DFT results

Task: estimate the RPBE//rev-vdW-DF2 result for the loss of cyclo[CH₂CHCHCHCHCH] from adsorbed Ru(cyclo[CH₂CHCHCHCHCH]), leaving adsorbed Ru and adsorbed cyclo[CH₂CHCHCHCHCH], on ruthenium(10-15) covered beforehand with 11.8 O per nm² (surface cell area 1.35 nm²) (remark: the layer rearranges into a higher form than its reference, and a lower one may exist; the barrier may be too high, as the path starts above the reactants' lowest state; the search may have missed a lower arrangement of the layer; a lower path may have been missed; only an estimate, as no saddle converged).
Answer: activation barrier from the adsorbed reactant 1.43 eV